[PBEsol on r2SCAN+rVV10 geometries] perovskite CaTiO3 with 4 Nd for Ca and 4 Al for Ti in 8 formula units, one quasi-random cell, stress-free, space group P1, pseudocubic axes a ≤ b ≤ c (remark: not checked against measurements): mean Born effective charge of O along a = -2.64 e, mean Born effective charge of O along b = -2.66 e, mean Born effective charge of O along c = -2.69 e
[PBEsol on r2SCAN+rVV10 geometries] RP-phase Ca4Hf3O10, (001) film at 0% biaxial strain, space group P21/c, the ideal Ruddlesden-Popper cell's axes a ≤ b (remark: not checked against measurements; the Ruddlesden-Popper cell can't hold tilts that may lower it): mean Born effective charge of O along a = -2.62 e, mean Born effective charge of O along b = -2.62 e, mean Born effective charge of O along c = -2.56 e
[PBEsol on r2SCAN+rVV10 geometries] perovskite BaTiO3 with 1 Mg for Ti and 2 La for Ba in 8 formula units, lowest arrangement found, stress-free, space group Cm, pseudocubic axes a ≤ b ≤ c (remark: not checked against measurements): mean Born effective charge of O along a = -3.06 e, mean Born effective charge of O along b = -2.94 e, mean Born effective charge of O along c = -2.94 e
[PBEsol on r2SCAN+rVV10 geometries] Ruddlesden-Popper Ba4Zr3O10, (001) film at +2% biaxial strain, space group Cmce, the ideal Ruddlesden-Popper cell's axes a ≤ b (remark: not checked against measurements): mean Born effective charge of O along a = -2.81 e, mean Born effective charge of O along b = -2.81 e, mean Born effective charge of O along c = -2.92 e
[PBEsol on r2SCAN+rVV10 geometries] 8-formula-unit CaTiO3 perovskite supercell with 4 Ba substituted for Ca and 4 Zr for Ti, one quasi-random cell, stress-free, space group P1, pseudocubic axes a ≤ b ≤ c (remark: not checked against measurements): mean Born effective charge of O along a = -2.92 e, mean Born effective charge of O along b = -2.89 e, mean Born effective charge of O along c = -2.72 e